{"formula": "Pb4Cd2Se5Te", "sg": "P-3m1", "xc": "PBEsol", "remark": "doubtful: the gap is so narrow that the bands may be inverted", "hole eff. mass (directional harmonic avg.) [m₀]": 0.177}
{"formula": "AgAl2MgSr", "sg": "Imm2, #44", "xc": "PBEsol", "ΔHf [eV/atom]": -0.23}
{"formula": "ZrGa2Si", "sg": "P4/mmm", "xc": "MS-B86bl", "calculated band gap [eV]": 0.00}
{"formula": "TaW3", "sg": "P4/nmm, #129", "xc": "r²SCAN+rVV10+SOC", "V/N [Å3/atom]": 16.2}
{"formula": "B2CaGeO6", "sg": "R-3, #148", "xc": "LDA", "elastic Debye temperature θD [K]": 683.0}
{"formula": "In3B4P4As3", "sg": "R3m", "xc": "PET-OMat-S (machine-learned potential)", "V/N [Å3/atom]": 17.9}
{"formula": "Hf3S3Se2Te", "sg": "R3, #146", "xc": "PET-OMAD-S+D3(BJ) (machine-learned potential)", "wavenumber of the lowest-lying optical phonon at the Brillouin zone centre (negative if imaginary) [1/cm]": 64.75}
{"formula": "Sn5SSe3Te", "sg": "R3m", "case": "+0.75% uniaxial strain along [0001]", "xc": "SevenNet-l3i5 (machine-learned potential)", "remark": "without LO-TO splitting", "highest phonon wavenumber at q = 0 (without LO–TO splitting) [1/cm]": 199}
{"formula": "Sc3AgGa5", "sg": "P-62m", "xc": "PET-OMat-S (machine-learned potential)", "V/N [Å3/atom]": 18.3}
{"formula": "ordered In0.25Ga0.25Al0.5N", "sg": "P-42m, #111", "xc": "r2SCAN", "a-axis length [Å]": 4.558, "c [Å]": 4.558, "mass density [g/cm³]": 5.165, "⟨dNN⟩ [Å]": 1.944, "shortest Ga–X distance (X in the first shell) [Å]": 1.975, "maximum first-shell Ga–neighbour separation r_max [Å]": 1.975}
{"formula": "AlNi2Ta", "sg": "P4/mmm, #123", "xc": "PBEsol", "V/N [Å3/atom]": 12.8}
{"formula": "Hf2NSn", "sg": "R3m, #160", "xc": "PET-OMat-S (machine-learned potential)", "wavenumber of the lowest-lying optical phonon at the Brillouin zone centre (negative if imaginary) [1/cm]": 84.08}
{"formula": "CdMgSe3Zn", "sg": "P63mc, #186", "xc": "HSE06", "calculated minimum vertical band gap [eV]": 2.110}
{"formula": "RuRh2Pt", "sg": "I4/mmm", "xc": "MACE-MPA-0 (machine-learned potential)", "B0 [GPa]": 297}
{"formula": "ILa2Ni2", "sg": "P-6m2, #187", "xc": "v2-sregTM", "near-Fermi-level density of states (DOS, window half-width ≈ 0.2 eV) [states/eV per atom]": 0.967}
{"formula": "Cu2NbTi3", "sg": "P4/mmm, #123", "case": "on the lattice of Ti3NbPd2", "xc": "HSEsol", "remark": "doubtful: the cell isn't fully relaxed", "calculated band gap [eV]": 0.00}